DFT results

compound, symmetry, case, functional, remark, result
substitutional V on the Mo site next to a vacancy of Se in a freestanding 2H-MoSe₂ monolayer, -, -, r2SCAN+rVV10 + SOC, such values missed their lab check, (-/2-) level relative to the valence band maximum 2.00 eV; (-/2-) level's depth below the conduction band minimum -0.54 eV; defect level ε(-1/-2) with respect to the vacuum level -3.48 eV
Ge1 Hf1 Rh1, #62, "crystal structure from r2SCAN, cell edges b, a, c in order of increasing length", r2SCAN + SOC, -, "specific Sharvin conductance, (111) plane 0.437 ×10¹⁵ S/m²"